First-principles data

We ran r²SCAN+rVV10 on the band of the O-H stretch of hydrogen-bonded OH bonded to Hf and Si (the higher in wavenumber of 2 such; one mode per cell) at the reacting site after the step O-H* + HfCl4 → O-HfCl3* + HCl on α-quartz SiO2(10-10) with a vicinal silanol density of 7.6 nm⁻² (cell covering 1.3 square nanometres) (remark: not checked against measurements; the product may have lower forms) and found that its per-cell infrared absorption intensity for light polarized normal to the surface is 100 km/mol.

We ran PBEsol on the band of the symmetric C-H stretch of CH3 bonded to Ge (one mode per cell) at the reacting site after the step GeH3CH3(g) → GeH2CH3* + H* (at the two atoms of one dimer (bare Si and bare Si)) on clean Si(001)-(2×1) surface (cell covering 2.4 square nanometres) (remark: not checked against measurements; the product may have lower forms; rough, from few k-points) and found that its in-plane infrared intensity I_x + I_y per cell is 5.3 km/mol.